SnGe2Si2 [Cm], -3% biaxial strain in the (100) plane, other dimensions held by GFN1-xTB (tight binding) => ΔE vs. the undeformed cell 25.82 meV per atom, avg. in-plane stress (+ = tension) -5.920 GPa
Li1 O4 P1 Zn1 [I$\bar{4}$, No. 82], +1% axial strain in the [001] direction by PET-OMat-S (machine-learned potential) => ΔE vs. the undeformed cell 0.137 meV per atom, σ (uniaxial, tension positive) 0.379 GPa
Bi1 Sb1 Te2 [P3m1, No. 156], (0001) biaxial strain, ε = -1.2% by MACE-MPA-0+D3(BJ) (machine-learned potential) => ΔE vs. the undeformed cell 1.501 meV per atom, avg. in-plane stress (+ = tension) -0.619 GPa
Ga1 P1 [R$\bar{3}$m, No. 166], (10$\bar{1}$0) plane strained biaxially by -2.4%, remaining dimensions unchanged by GFN1-xTB (tight binding) => ΔE vs. the undeformed cell 14.29 meV per atom, avg. in-plane stress (+ = tension) -4.287 GPa
Co1 Pd1 Si2 [P2$_1$, No. 4], (001) plane strained biaxially by +1.6%, remaining dimensions unchanged by PET-OMat-S (machine-learned potential) => ΔE vs. the undeformed cell 7.312 meV per atom, avg. in-plane stress (+ = tension) 5.521 GPa
Ba2SrTi3O9 [P4mm], +2.4% biaxial strain in the (001) plane, other dimensions held by DFT (PBEsol) (remark: doubtful) => ΔE vs. the undeformed cell 16.84 meV per atom
S2 W1 [P6$_3$/mmc, No. 194], (0001) plane strained biaxially by +3%, remaining dimensions unchanged by PBE+D3(BJ) => ΔE vs. the undeformed cell 27.70 meV per atom, avg. in-plane stress (+ = tension) 8.159 GPa
In2GaPAs2 [P3m1], +1% uniaxial strain along [0001] by SevenNet-l3i5 (machine-learned potential) => ΔE vs. the undeformed cell 0.705 meV per atom, σ (uniaxial, tension positive) 0.855 GPa
Co1 In3 [P4$_2$/mnm, No. 136], (001) biaxial strain, ε = -0.75% by PET-OMAD-S (machine-learned potential) => ΔE vs. the undeformed cell 0.834 meV per atom, avg. in-plane stress (+ = tension) -0.896 GPa
β-Cu$_2$HgI$_4$, (100) biaxial strain, ε = -1.2% by MACE-MPA-0 (machine-learned potential) => ΔE vs. the undeformed cell 0.626 meV per atom, avg. in-plane stress (+ = tension) -0.239 GPa
C1 N1 Ti2 [R$\bar{3}$m, No. 166], (0001) plane strained biaxially by +2.25%, remaining dimensions unchanged by PET-OMat-S (machine-learned potential) => ΔE vs. the undeformed cell 18.48 meV per atom, avg. in-plane stress (+ = tension) 12.90 GPa
InAu7O4 [C2/m], +3% biaxial strain in the (100) plane by TPSS => ΔE vs. the undeformed cell 1.696 meV per atom, avg. in-plane stress (+ = tension) 0.494 GPa
SnGe3Si8 [P3m1], +1% uniaxial strain along [0001] by GFN1-xTB (tight binding) => ΔE vs. the undeformed cell 0.848 meV per atom, σ (uniaxial, tension positive) 1.154 GPa
SiGe [Imm2], -2.25% biaxial strain in the (100) plane by DFT (PBEsol) => ΔE vs. the undeformed cell 12.98 meV per atom, avg. in-plane stress (+ = tension) -4.335 GPa
Se2 Sn1, 2D slab, +2.4% in-plane uniaxial strain perpendicular to the shortest lattice vector by WC => ΔE vs. the undeformed cell 4.151 meV per atom, 2D uniaxial stress σ (positive in tension) 1.385 N/m
antiperovskite Cr3GaN [Pm-3m], +1.5% uniaxial strain along [111] by PET-OMAD-S (machine-learned potential) => ΔE vs. the undeformed cell 1.815 meV per atom, σ (uniaxial, tension positive) 3.647 GPa
monoclinic BaBiO$_3$ [C2/m, No. 12], ε = +1% along [010], all other strain components zero by PET-OMAD-S (machine-learned potential) => ΔE vs. the undeformed cell 0.857 meV per atom, σ (uniaxial, tension positive) 1.687 GPa
Ga1 In1 O4 Zn1 [R3m, No. 160], (0001) biaxial strain, ε = -1.2% by SevenNet-l3i5 (machine-learned potential) => ΔE vs. the undeformed cell 2.793 meV per atom, avg. in-plane stress (+ = tension) -3.144 GPa
Re1 S4 W1 [Cm, No. 8], (100) plane strained biaxially by +3%, remaining dimensions unchanged by r2SCAN+D3(BJ) => ΔE vs. the undeformed cell 16.68 meV per atom, avg. in-plane stress (+ = tension) 4.710 GPa
Hf8 O13 [R$\bar{3}$, No. 148], (10$\bar{1}$0) biaxial strain, ε = +0.8% by DFT (PBE) => ΔE vs. the undeformed cell 1.137 meV per atom, avg. in-plane stress (+ = tension) 1.776 GPa
ordered Sc$_{0.25}$In$_{0.25}$Al$_{0.5}$N [I$\bar{4}$, No. 82], +1.2% axial strain in the [001] direction by DFT (r2SCAN) => ΔE vs. the undeformed cell 0.577 meV per atom, σ (uniaxial, tension positive) 1.265 GPa
beta-BiI [C2/m, No. 12], +2.25% axial strain in the [100] direction by PBE+D3(BJ) => ΔE vs. the undeformed cell 0.850 meV per atom, σ (uniaxial, tension positive) 0.311 GPa
Fe2 Mn1 Ni9 [P$\bar{3}$m1, No. 164], -1.5% axial strain in the [11$\bar{2}$0] direction by PET-OMat-S (machine-learned potential) => ΔE vs. the undeformed cell 2.073 meV per atom, σ (uniaxial, tension positive) -4.093 GPa
Co1 Ni4 Si10 [R$\bar{3}$m, No. 166], ε = +2% along [0001], all other strain components zero by GFN1-xTB (tight binding) => ΔE vs. the undeformed cell 2.205 meV per atom, σ (uniaxial, tension positive) 1.971 GPa
ordered InP$_{0.375}$As$_{0.25}$Sb$_{0.375}$ [Pm, No. 6], (100) biaxial strain, ε = -3% by SevenNet-0 (machine-learned potential) => ΔE vs. the undeformed cell 11.76 meV per atom, avg. in-plane stress (+ = tension) -2.127 GPa
ordered Ba$_{0.5}$Ca$_{0.5}$TiO$_3$ [P4mm, No. 99], (001) biaxial strain, ε = +1% by MACE-MPA-0 (machine-learned potential) => ΔE vs. the undeformed cell 1.688 meV per atom, avg. in-plane stress (+ = tension) 2.187 GPa
Au1 Pb4 Pd1 [I422, No. 97], (001) biaxial strain, ε = -2.4% by DFT (PBE) (remark: doubtful) => ΔE vs. the undeformed cell 6.528 meV per atom
W5Mo2 [Fmmm], +0.75% biaxial strain in the (100) plane by EAM (force field) => ΔE vs. the undeformed cell 3.025 meV per atom, avg. in-plane stress (+ = tension) 4.060 GPa
Nb2 O8 Ta1 Ti1 [Pm, No. 6], (010) biaxial strain, ε = +1.6% by SevenNet-l3i5 (machine-learned potential) => ΔE vs. the undeformed cell 5.473 meV per atom, avg. in-plane stress (+ = tension) 4.559 GPa
ordered InP$_{0.5}$Sb$_{0.5}$ [P3m1, No. 156], (11$\bar{2}$0) biaxial strain, ε = +0.5% by MACE-MPA-0 (machine-learned potential) => ΔE vs. the undeformed cell 0.399 meV per atom, avg. in-plane stress (+ = tension) 0.410 GPa
ordered Cd$_{0.25}$Zn$_{0.75}$S$_{0.75}$Te$_{0.125}$Se$_{0.125}$ [Pm, No. 6], (100) biaxial strain, ε = +3% by PET-OMAD-S (machine-learned potential) => ΔE vs. the undeformed cell 14.05 meV per atom, avg. in-plane stress (+ = tension) 3.293 GPa
Sb2O5 [P21/c], -1.6% biaxial strain in the (100) plane by DFT (PBEsol) => ΔE vs. the undeformed cell 5.467 meV per atom, avg. in-plane stress (+ = tension) -4.799 GPa